Computed values

| Crystal | Space group | System | observed | Theory | Result |
|---|---|---|---|---|---|
| stannite Cu2HgSiTe4 | I-42m | - | a = 6.092, c = 11.831 Å (tetragonal) | r2SCAN meta-GGA | a-axis length 6.148 angstrom; lattice constant c 11.85 angstrom |
| hexagonal InNi3 | - | point defect Nb_In, 1 in 6 | - | DFT (PBEsol) | a-axis length 5.232 angstrom; lattice constant c 4.173 angstrom; average bond length at the dopant site (12 nearest neighbors) 2.581 angstrom; relative change in volume per atom -1.070 % |
| SnLa2CaO6 | #148 | - | - | r2SCAN meta-GGA | a-axis length 5.963 angstrom; lattice constant c 14.17 angstrom |
| Ga2Mg6Sr | #123 | point defect Cd_Mg (site 1 of 3), 1 in 24 | - | r2SCAN meta-GGA | a-axis length 4.544 angstrom; lattice constant c 10.17 angstrom; average bond length at the dopant site (12 nearest neighbors) 3.160 angstrom; relative change in volume per atom -0.602 % |
| clinoenstatite-type magnesium metagermanate | - | point defect Ru_Ge, 1 in 8 | - | HSE06 hybrid DFT | a-axis length 9.633 angstrom; b 8.988 angstrom; lattice constant c 5.176 angstrom; average bond length at the dopant site (4 nearest neighbors) 1.877 angstrom; relative change in volume per atom 0.751 % |
| AgZr2Hf | - | thin (110)-oriented layer, about 9 Å thick | - | DFT (PBEsol) | a-axis length 4.448 angstrom; b 8.347 angstrom; ⟨d_NN⟩ 2.939 angstrom; thickness between the outermost atoms 6.627 angstrom |
| Hf2Sc2N3 | #12 | - | - | r2SCAN meta-GGA | a-axis length 10.66 angstrom; b 3.199 angstrom; lattice constant c 5.525 angstrom; ρ_calc 8.770 g/cc; ⟨d_NN⟩ 2.205 angstrom; β (conventional cell) 100.7 deg |
| AgLaO | #129 | point defect Mn_Ag, 1 in 8 | - | r2SCAN meta-GGA | a-axis length 4.038 angstrom; lattice constant c 7.909 angstrom; average bond length at the dopant site (5 nearest neighbors) 2.956 angstrom; relative change in volume per atom 0.536 % |